Calculated properties

Sc2Ga (space group P63/mmc)
functional: r2SCAN meta-GGA
formation energy from the elements: -0.5 eV/atom

cesium cobalt chloride (CsCoCl3) (space group P63/mmc), spins ferromagnetic
functional: r2SCAN+rVV10
remark: doubtful: it includes the strain energy of another functional's geometry
formation energy from the elements: -1.6 eV/atom

AuGaSTe (space group Fmmm), at 1 GPa
functional: SevenNet-l3i5 (machine-learned potential)
volume per atom: 22 Å³/atom

lithium lanthanum manganese oxide (Li2La2Mn3O10) (space group I4/mmm)
functional: PBE+U
largest atomic spin magnetic moment: 3.120 μB